Computed values

Compound	Symmetry	Case	Theory	Remark	Result
BiZnBaH	P3m1	on the lattice of SrZnBiH	DFT-HSE06	-	computed E_g^dir 1.494 eV
VNbLi₂S₄	P6̄m2	-	RPA@r2SCAN	doubtful: it includes the strain energy of another functional's geometry	formation energy per atom -1.47 eV/atom
VGaSe₄	P1	-	DFT-PBEsol	-	V/N 20.2 Å3/atom
TaW3S4Se4	Imm2	-1.6% biaxial strain in the (010) plane	HSE06+D3(BJ)	-	V/N 17.7 Å3/atom